- Si(100)-(2×1), with one Cl on each dimer atom, then modified (Cl replaced by F: 0.8 per nm²), recoil ejection of F from the surface, kick along the outward normal to the F atom, which has 1 F-Si bond to the surface and lies 0.44 Å below the highest atom, 1.18 nm² cell at 0 K: r²SCAN molecular dynamics (remark: this method missed its lab check on differences between elements' cohesive energies) recoil ejection threshold 6.74 eV, ratio of threshold recoil energy to frozen-atom removal energy 1.17